CaHfN2 (space group Imma), P-1 order
functional: PBEsol
V/N: 13 Å³/atom

alpha-AlTi3C2, under +4.5% shear between [1-100] and [0001]
functional: vdW-DF-cx
N(E) within ~0.4 eV of EF: 0.329 states/eV per atom

ZnCu2Sc (space group #123)
functional: HSE06
V/N: 15 Å³/atom

Ga3Se2S (space group #156), (0001) in-plane biaxial strain of +0.75%
functional: rev-vdW-DF2
hole effective mass (harmonic mean over directions): 0.212 m_e
total energy per atom referenced to zero strain: 0.809 meV/atom
direction-averaged in-plane stress σip (positive for tension): 0.825 GPa

ordered In0.125Ga0.625Al0.25As (space group #5), under 4.5 GPa
functional: HSE06
distance from gallium to the furthest atom in its first coordination sphere: 2.439 angstrom
dilatation ΔV/V: -5.452 %

VLaS4 (space group #88)
functional: r2SCAN
bulk elastic modulus: 64 GPa

Y2SO6 (space group #121)
functional: HSE06
V/N: 13 Å³/atom

Zn2Ge2Sb3P (space group C2)
functional: r2SCAN
calculated bandgap: 0.4 eV

ZrTaV4 (space group I212121)
functional: MS-B86bl
N(E) within ~0.4 eV of EF: 1.425 states/eV per atom

Al2Ba3O6 (space group #139)
functional: PBEsol
power reflection coefficient at 589 nm: 14.07 %
589 nm refractive index: 2.201
imaginary part of the refractive index at 589 nm: 0.007
193 nm refractive index: 2.458
imaginary part of the refractive index at 193 nm: 0.589
lab value: Al2Ba3O6 (Pa-3): refractive index 1.735 (at 589 nm)

CuAlTe2 (space group I-42d), +3% biaxial strain in the (001) plane, other dimensions held
functional: B3LYP
calculated bandgap: 2.2 eV
lab value: unstrained CuAlTe2 (I-42d): band gap 2.06 eV (approximate)

CuTmGe (space group #186), -1.2% strain applied along the [11-20] axis
functional: HSE06
N(E) within ~0.2 eV of EF: 0.167 states/eV per atom
spin polarization near the Fermi level: 19.00 %
highest spin moment of any atom: 2.006 Bohr magnetons